Simulation summary

Sr$_6$TaO$_8$ (Fm$\bar{3}$m) / MS-PBEl / density of states within about 0.4 eV of the Fermi energy 0.255 states/eV per atom
Na$_2$O (P4$_2$/mnm) / HSE06 hybrid DFT / calculated E$_g$ (direct) 2.426 eV
ordered SrTa$_{0.5}$Nb$_{0.5}$NO$_2$ (P4cc), under 2.5 GPa pressure / mTASK / hole effective mass m$_h$* harmonically averaged over directions 0.483 mₑ
CrCo$_5$ (Cmmm) / DFT (PBEsol) (remark: doubtful) / enthalpy of formation 0.0 eV per atom